compound & space group & experiment & functional & result \\
\hline
monoclinic bismuth tungsten oxide (Bi$_{2}$WO$_{6}$) & C2/m & - & r2SCAN shifted to the HSE06 gap & refractive index at 30° from [001] at a wavelength of 589 nm 2.47; refractive index at 589 nm for light polarized at 42° to a 2.52; refractive index along the b axis at 589 nm 2.57 \\
orthorhombic calcium metatantalate (CaTa$_{2}$O$_{6}$) & Pnma & CaTa2O6 (phase not stated): band gap 4.0 eV & r2SCAN & r²SCAN bandgap excluding SOC 4.09 eV \\
monoclinic EuPS$_{3}$ & P2$_{1}$/c & - & r2SCAN & calculated smallest direct gap 0.91 eV \\
tetragonal Sr$_{2}$MgIr$_{3}$Sb$_{4}$ & P$\bar{4}$m2 & - & r2SCAN & Ir 5d PDOS per atom integrated over occupied states 8.4; band center ε_5d − E$_{F}$ of occupied Ir states -2.55 eV; Sb 5s PDOS per atom integrated over occupied states 1.6; band center ε_5s − E$_{F}$ of occupied Sb states -10.09 eV; Sb 5p PDOS per atom integrated over occupied states 3.8; band center ε_5p − E$_{F}$ of occupied Sb states -3.68 eV \\
SrVCoAs2 & I-4m2 & - & r2SCAN & V magnetic moment 1.56 μ_B; Co magnetic moment -1.71 μ_B; As magnetic moment -0.07 μ_B \\
orthorhombic ZrTiSi$_{2}$ & Pmn2$_{1}$ & - & r2SCAN & ε′(633 nm) 2.1; absorptive part ε$_{2}$ of the complex permittivity for 633 nm light 18 \\
fergusonite yttrium orthotantalate & C2/c & - & r2SCAN & m$_{e}$* (6° from [001]) 1.1 m0; m$_{e}$* at 6° from the (100) plane normal 1.8 m0; m$_{e}$*[010] 2.2 m0 \\
ZrNi4Ru & F-43m & - & r2SCAN & V$_{zz}$(Zr) 0.00 ×10²¹ V/m²; V$_{zz}$(Ni) 0.20 ×10²¹ V/m²; (V$_{xx}$ − V$_{yy}$)/V$_{zz}$ at the Ni site 0.00; magnitude of the Ni quadrupole coupling constant 0.776 MHz; highest pure quadrupole resonance frequency of nickel 0.388 MHz; V$_{zz}$(Ru) 0.00 ×10²¹ V/m² \\
orthorhombic WRu$_{6}$Al$_{5}$ & Cmmm & - & r2SCAN & free-carrier plasma frequency 4.52 eV; r.m.s. Fermi speed 4.34 ×10⁵ m/s; ρ$_{0}$ × λ 12.6 ×10⁻¹⁶ Ω m²; plasma frequency along the direction where it is lowest 4.25 eV; max. plasma freq. 4.67 eV; electrical resistivity times electron mean free path (ρ·λ) for transport along the best axis 12.0 ×10⁻¹⁶ Ω m² \\
triclinic Cu$_{6}$OF$_{11}$ & P1 & - & r2SCAN & mean Bader charge on copper atoms 1.45 e; mean Bader charge on oxygen atoms -0.90 e; mean Bader charge on fluorine atoms -0.71 e \\
trigonal RbCaUI$_{6}$ & P$\bar{3}$1c & - & r2SCAN+U & mean atomic volume 50.2 A^3/atom \\
orthorhombic CaCo$_{2}$Si$_{3}$ & Cmcm & - & r2SCAN & imaginary dielectric function ε$_{2}$ (interband only) at 3 eV 12; imaginary dielectric function ε$_{2}$ (interband only) at 5 eV 9.3 \\